Computed values

When HfO2 (polar orthorhombic Pca2₁) doped with Ca on 6.25% of the cation sublattice and charge-balanced by vacancies on 3.12% of O sites (biaxially strained (+2%) (001) film, single Hf30Ca2O62 SQS, coherent polarization reversal, O-crossing path through Pbcm (cation planes traversed)) is calculated with PBEsol (remark: not checked against measurements), the ΔEsw (switching barrier) is 155.3 meV per formula unit, the energy of the polarization-reversed state with respect to the starting state, for a fixed dopant arrangement is 0.0 meV per formula unit and the c-axis spontaneous polarization, half the polarization change on switching is 66.6 μC cm⁻².